{"formula": "InGaZnO4 in the amorphous state", "case": "Zn atom (neighbours O at 1.90, 1.96 and 2.02 Å; nearest metal In at 3.03 Å; 1.89 Å from the defect) at an O vacancy (charge +1; the missing O was bonded to 2 In and 2 Zn; nearest metals Zn at 1.9 Å, In at 2.1 Å, In at 2.4 Å, Ga at 3.0 Å and Zn at 3.4 Å)", "xc": "LAK on r2SCAN geometries", "remark": "a learned potential made the glass; it may ionize in a larger cell; this form is never the stable one in HSE06", "s contribution to the local spin moment in the PAW sphere [electrons]": 0.045, "p component of the local spin magnetization in the PAW sphere [electrons]": 0.043, "d spin density integrated over the atom's PAW sphere [electrons]": 0.007}